Task: estimate the optB88-vdW result for TiNbC₂ (P4/mmm) (+4.5% biaxial strain in the (001) plane).
Answer: N(E) within ~0.2 eV of E_F 0.356 states/eV per atom and average v_F 5.993 10⁵ m/s

Q: What does PBE give for CoNi₂Si₆ (P3̄m1) (+6.75% shear strain between [1-100] and [0001])?
A: The N(E) within ~0.2 eV of E_F is 0.224 states/eV per atom, the strain energy E_s is 12.25 meV/atom and the shear stress τ is 4.306 GPa.

Task: estimate the PBEsol result for TaNb₃N₄ (Imm2) (+2.4% biaxial strain in the (001) plane, other dimensions held).
Answer: N(E) within ~0.2 eV of E_F 0.205 states/eV per atom, strain energy E_s 29.05 meV/atom and mean biaxial stress (tension positive) 17.82 GPa

Task: estimate the MS2 result for a two-dimensional (2D) nanosheet of NbSnSe₂Te₂ (+4.8% biaxial strain in its plane).
Answer: N(E) within ~0.2 eV of E_F 0.442 states/eV per atom

Task: estimate the PBE result for BaFe2HfO6 (R32) (remark: not the ground state).
Answer: N(E) within ~0.2 eV of E_F 0.531 states/eV per atom, spin polarization near the Fermi level -45.68 % and maximum atom-resolved spin moment 3.123 Bohr magnetons

Q: What does PBE give for Fe₂PdNiB₂ (Fmm2)?
A: The N(E) within ~0.2 eV of E_F is 0.696 states/eV per atom, the spin polarization near the Fermi level is -28.55 % and the maximum atom-resolved spin moment is 2.115 Bohr magnetons.

Task: estimate the PBEsol result for rocksalt NbN (remark: doubtful).
Answer: N(E) within ~0.2 eV of E_F 0.436 states/eV per atom

Task: estimate the r2SCAN result for ScTaC₂ (R3̄m).
Answer: N(E) within ~0.2 eV of E_F 0.125 states/eV per atom

Q: What does revTPSS give for SrFeCO2 (P4/mmm) (-1.5% uniaxial strain along [001])?
A: The N(E) within ~0.2 eV of E_F is 0.314 states/eV per atom, the spin polarization near the Fermi level is 2.93 % and the maximum atom-resolved spin moment is 2.067 Bohr magnetons.

Q: What does LAK give for SbAgSn₂Al₂ (P6̄m2) (at 3 GPa) (remark: doubtful)?
A: The N(E) within ~0.2 eV of E_F is 0.335 states/eV per atom.

Q: What does PBEsol give for Ni₂CuSn (Amm2)?
A: The N(E) within ~0.2 eV of E_F is 0.612 states/eV per atom.

Task: estimate the TPSS result for TiMoSi₂ (Pmm2).
Answer: N(E) within ~0.2 eV of E_F 0.459 states/eV per atom and average v_F 5.238 10⁵ m/s